Mo (Im-3m), cleavage through a sheet of W on Mo sites in the (100) plane, W areal density 2.52 nm⁻², i.e. 1 per 4 in-plane primitive cells, uncharged cell, interlayer spacing 1.58 Å at the cut by RPBE on rescaled r²SCAN geometries (remark: not checked against measurements; may be of another magnetic state) → change in the rigid work of separation per W atom (from the pure crystal's) 0.48 eV, peak traction (in rigid separation, estimated at r2SCAN's peak opening) 38.4 GPa, relative change in the peak traction (from the pure crystal's, estimated at r2SCAN's peak opening) 3.2 %